Simulation summary

| Compound | System | Functional | Remark | Hf 4f7/2 core ionization energy (relative to the vacuum level of the surface with no adsorbate, calibrated using one experimental peak) [eV] |
|---|---|---|---|---|
| clean m-HfO2(-111) | surface Hf atom (bonded to 6 O, and to Cl of the adsorbate; 1.3 Å below the adsorbate-free surface's top heavy atom; one of 3 alike) beside reacted SiMe2Cl2 (split into C2H6ClSi (on Hf and O) and Cl (on Hf)), coverage = 0.76/nm2 | r2SCAN ΔSCF on r2SCAN+rVV10 geometries | its lab check passed, but had no case like this; its calibration, in a metal, may not carry over; other products may be lower; less sure for a transition metal in a compound | 21.71 |